PdAgSb4 in P21/c / r2SCAN meta-GGA / heat of formation -0.09 eV/atom
MnAgRb2Br5 in Cmc2_1, no. 36 / r²SCAN+U+rVV10 / heat of formation -1.39 eV/atom
IrRbCl6 in R-3m, no. 166 / r²SCAN+rVV10 / heat of formation -1.05 eV/atom
Co3Zr2 in Immm, no. 71 / r2SCAN meta-GGA / heat of formation -0.18 eV/atom
WC-type hafnium monosulfide / r2SCAN meta-GGA / heat of formation -1.69 eV/atom
NbZnAl in Imma / r2SCAN meta-GGA / heat of formation -0.40 eV/atom
PuLaBr6 in R-3, no. 148 / r²SCAN+rVV10 / heat of formation -2.03 eV/atom
Cu2UO2(AsO4)2 in C2/m / r²SCAN+U / heat of formation -1.80 eV/atom
Sn3InTl3S8 in R-3m, no. 166 / r²SCAN+rVV10 / heat of formation -0.52 eV/atom
Na3HPo in Pm-3m, no. 221 / r2SCAN meta-GGA / heat of formation -0.71 eV/atom
Tl2KCl3 in Immm, no. 71 / r²SCAN+rVV10 / heat of formation -1.55 eV/atom
Mn2AcTlO6 in Imm2, no. 44 / r²SCAN+U / heat of formation -2.19 eV/atom
TaScBa2Se6 in Fm-3m, no. 225 / r²SCAN+rVV10 / heat of formation -1.71 eV/atom
Sn4Au2Ag in R-3m, no. 166 / r2SCAN meta-GGA / heat of formation -0.04 eV/atom
In2Cu2Mg in P-3m1, no. 164 / r2SCAN meta-GGA / heat of formation -0.12 eV/atom
Li2HgI4 in I-42m / r²SCAN+rVV10 / heat of formation -0.91 eV/atom
GaLaSi2 in P-3m1, no. 164 / r2SCAN meta-GGA / heat of formation -0.51 eV/atom
Co2CaB6 in Immm, no. 71 / r2SCAN meta-GGA / heat of formation -0.35 eV/atom
Cr2CsCl6 in P-31m, no. 162 / r²SCAN+U+rVV10 / heat of formation -1.58 eV/atom
Bi3Au8Ba in P3m1, no. 156 / r2SCAN meta-GGA / heat of formation -0.18 eV/atom
Ga3Ni20B6 in Fm-3m, no. 225 / r2SCAN meta-GGA / heat of formation -0.32 eV/atom
AgTlSe in P-6m2, no. 187 / r²SCAN+rVV10 / heat of formation -0.28 eV/atom [measured: AgTlSe (phase not stated): formation enthalpy = -74.3 kJ/mol, or -0.257 eV/atom (298 K, EMF)]
As2S3O12 in P21/c / r²SCAN+rVV10 / heat of formation -1.29 eV/atom
Co2SrGeN in Cmcm, no. 63 / r2SCAN meta-GGA / heat of formation -0.41 eV/atom
C12H13N3O5 in P-1 / r²SCAN+rVV10 / heat of formation -0.26 eV/atom
C14H18N4O3 in P-1, no. 2 / r²SCAN+rVV10 / heat of formation -0.20 eV/atom
Cm2(C2O4)3·6H2O in P-1, no. 2 / r²SCAN+rVV10 / heat of formation -1.51 eV/atom
ZrNiP2 in Pnma / r2SCAN meta-GGA / heat of formation -0.97 eV/atom
IrMgSr2O6 in I4/m, no. 87 / r2SCAN meta-GGA / heat of formation -2.32 eV/atom
Th2Rb2Se5 in Cmce, no. 64 / r²SCAN+rVV10 / heat of formation -1.90 eV/atom
NaPt2Se3 in P-3m1 / r2SCAN meta-GGA / heat of formation -0.68 eV/atom
CrMoB2 in I-4m2, no. 119 / r2SCAN meta-GGA / heat of formation -0.46 eV/atom